Relaxed structures from a DFT study of these cases:
- bulk tetragonal (P42/nmc) ZrO2; clamped to the polar phase's lattice in its (100) plane, pseudocubic indices, fourfold axis in the plane along the polar phase's long axis
- bulk rutile RuO2; stress-free
- a shorted capacitor of tetragonal (P42/nmc) ZrO2 (100) between O-ended RuO2(100) electrodes; 8 cation planes thick, clamped to the polar phase's lattice, pseudocubic indices, fourfold axis in the plane along the polar phase's long axis, rutile RuO2 strained to fit the film, single domain

They can include metastable forms, forms that only their symmetry keeps from distorting, and reference structures, such as a clean host or a free molecule. Many lattices were held, and may come from another functional. Learned potentials proposed many of the starting structures, and made any amorphous part.

A periodic stack of film and electrode (156 O, 30 Ru and 48 Zr atoms), relaxed in r2SCAN+rVV10 with its third lattice vector free:
234
Lattice="5.2694 0 0 0 15.1772 0 -2.0618 4.0275 32.1376" pbc="T T T"
Zr 3.028 2.534 0.104
Zr 2.597 12.667 0.099
Zr 0.193 15.092 0.075
O 3.637 6.367 1.016
O 1.461 1.324 1.127
O 1.674 3.864 1.124
O 3.907 8.932 1.08
O 1.145 11.526 1.147
O 4.13 13.863 1.095
O 1.306 9.021 1.241
O 4.355 3.798 1.303
O 0.953 6.436 1.298
O 4.067 1.207 1.384
O 3.799 11.439 1.468
O 1.482 13.968 1.509
Zr 0.259 2.503 2.448
Zr 2.653 5.145 2.444
Zr 5.086 7.769 2.375
Zr 2.546 10.14 2.486
Zr 2.755 15.242 2.523
Zr 0.002 12.708 2.632
O 1.735 1.329 3.746
O 1.093 3.834 3.744
O 4.236 6.423 3.673
O 3.604 8.92 3.712
O 1.573 11.466 3.72
O 3.759 13.958 3.729
O 3.689 3.959 3.809
O 1.632 6.311 3.803
O 0.96 8.885 3.75
O 4.388 1.41 3.867
O 4.229 11.492 3.948
O 1.089 13.934 3.964
Zr 0.022 5.148 4.943
Zr 2.599 7.615 5.034
Zr 2.764 2.638 5.056
Zr 0.005 10.161 5.081
Zr 2.648 12.7 5.082
Zr 0.069 15.262 5.124
O 1.138 1.332 6.344
O 1.675 3.854 6.321
O 4.322 3.857 6.308
O 1.04 6.395 6.288
O 3.682 6.366 6.268
O 1.587 8.925 6.286
O 4.213 8.889 6.279
O 1.053 11.465 6.276
O 4.256 13.968 6.292
O 3.757 1.344 6.368
O 3.676 11.457 6.402
O 1.643 13.954 6.431
Zr 0.071 2.606 7.587
Zr 2.691 5.112 7.586
Zr 0.004 7.639 7.562
Zr 2.633 10.161 7.592
Zr 0.015 12.708 7.611
Zr 2.699 15.25 7.609
O 1.631 6.373 8.834
O 4.272 6.364 8.844
O 1.037 8.907 8.826
O 3.667 8.878 8.814
O 1.599 11.446 8.823
O 3.702 13.953 8.83
O 1.679 1.309 8.917
O 4.32 1.338 8.894
O 1.116 3.841 8.879
O 3.746 3.855 8.87
O 4.232 11.44 8.883
O 1.059 13.95 8.929
Zr 2.728 2.591 10.147
Zr 0.063 5.114 10.122
Zr 2.649 7.626 10.131
Zr 0.01 10.174 10.099
Zr 2.63 12.715 10.122
Zr 0.075 15.256 10.164
O 4.222 8.888 11.322
O 1.019 11.455 11.335
O 4.254 13.976 11.331
O 1.712 3.836 11.43
O 1.076 6.374 11.381
O 3.696 6.366 11.399
O 1.575 8.899 11.37
O 3.669 11.446 11.406
O 3.78 16.528 11.449
O 4.349 3.859 11.455
O 1.605 13.953 11.465
O 1.142 16.479 11.477
Zr -0.029 7.613 12.599
Zr 2.623 10.165 12.612
Zr 2.71 15.242 12.635
Zr 0.129 2.606 12.726
Zr -0.036 12.711 12.67
Zr 2.768 5.052 12.755
O 3.569 13.8 13.731
O 3.636 8.809 13.8
O 1.53 11.409 13.828
O 4.37 6.275 13.893
O 1.024 8.841 13.939
O 4.142 11.398 13.936
O 1.195 3.848 13.952
O 3.858 3.782 14.022
O 1.718 6.336 13.978
O -0.835 16.415 14.02
O 0.977 13.905 14.068
O 1.806 16.454 14.076
Zr -0.038 10.148 15.065
Zr 2.551 12.733 15.139
Zr 0.205 5.159 15.223
Zr 2.998 2.457 15.324
Zr 2.551 7.711 15.26
Zr 0.286 15.313 15.405
O 4.129 13.98 16.246
O 3.998 9.031 16.28
O 0.994 11.453 16.272
O 1.956 3.857 16.448
O 3.734 6.479 16.445
O 1.118 6.457 16.533
O 1.374 8.956 16.521
O 3.623 11.539 16.555
O 1.59 16.449 16.602
O -1.013 16.556 16.636
O -0.726 3.97 16.699
O 1.544 13.91 16.671
Zr -0.191 7.81 17.559
Zr -0.149 12.569 17.644
Zr 0.576 2.715 17.741
Zr 2.432 10.321 17.697
Zr 2.975 15.098 17.753
Zr 3.001 5.133 17.871
O 3.31 8.853 18.717
O -0.595 14.235 18.728
O 1.291 11.614 18.778
O 1.327 4.133 18.853
O -0.593 6.362 18.881
O 2.798 16.753 18.899
O 3.888 11.477 19.144
O 0.507 8.9 19.252
O 3.814 3.957 19.424
O 2.099 6.408 19.426
O 2.121 14.139 19.4
O 0.245 16.673 19.386
Ru -1.107 9.737 20.25
Ru 0.541 7.163 20.315
Ru 2.357 12.355 20.273
Ru 0.502 14.884 20.278
Ru 3.915 17.358 20.302
Ru 2.269 4.726 20.475
O 2.551 10.538 21.057
O 0.74 13.103 21.093
O -1.123 15.598 21.123
O 2.359 2.932 21.229
O -1.013 7.997 21.165
O 0.649 5.446 21.253
O -0.111 10.566 21.646
O 1.6 7.998 21.684
O 3.37 13.083 21.699
O 1.521 15.583 21.742
O -0.292 2.89 21.76
O 3.313 5.465 21.836
Ru 1.487 9.796 22.515
Ru -0.281 12.334 22.545
Ru 3.177 7.257 22.606
Ru 3.16 14.842 22.598
Ru 1.327 17.33 22.644
Ru -0.391 4.662 22.668
O 3.071 9.048 23.417
O 1.342 11.579 23.388
O -0.472 14.106 23.444
O 1.215 3.916 23.52
O -0.515 6.466 23.479
O 2.967 16.599 23.493
O 0.442 9.012 23.975
O -1.298 11.577 24.004
O -1.423 3.929 24.127
O 2.13 6.466 24.059
O 2.154 14.111 24.071
O 0.33 16.6 24.124
Ru -1.147 9.782 24.84
Ru 0.525 7.232 24.883
Ru 2.353 12.329 24.867
Ru 0.529 14.826 24.945
Ru 2.233 4.683 24.952
Ru -1.285 17.333 24.98
O -1.082 7.981 25.716
O 2.529 10.553 25.663
O 0.628 5.466 25.8
O 0.73 13.048 25.756
O -1.093 15.552 25.815
O 2.369 18.084 25.838
O 1.565 8.033 26.274
O -0.111 10.546 26.283
O 3.248 5.434 26.386
O 3.363 13.029 26.386
O 1.54 15.541 26.445
O -0.265 18.084 26.455
Ru 1.534 9.835 27.087
Ru 3.113 7.235 27.178
Ru -0.264 12.285 27.222
Ru -0.418 4.708 27.277
Ru 3.179 14.794 27.291
Ru 1.357 17.32 27.318
O 3.11 9.022 27.907
O 1.187 3.952 28.144
O -0.587 6.52 28.06
O 1.389 11.572 28.053
O -0.468 14.027 28.149
O 2.978 16.57 28.181
O 0.552 9.111 28.525
O -1.493 3.985 28.745
O 1.999 6.572 28.659
O -1.254 11.431 28.655
O 2.193 13.993 28.756
O 0.333 16.552 28.774
Ru -1.097 9.584 29.394
Ru 2.154 4.819 29.536
Ru 0.37 7.431 29.488
Ru 2.447 12.178 29.542
Ru 0.573 14.742 29.57
Ru -1.284 17.374 29.575
O 2.587 10.337 30.321
O 0.471 5.675 30.395
O -1.3 7.9 30.426
O 0.867 12.931 30.51
O 2.403 18.236 30.538
O -0.918 15.611 30.695
O -1.679 12.747 31.042
O 1.443 8.111 31.061
O -0.312 10.121 31.108
O 1.682 15.46 31.064
O -0.333 18.193 31.135
O 2.861 5.597 31.172
Zr 3.17 9.162 32.049
Zr 0.245 11.743 32.09
Zr 3.086 14.387 32.099
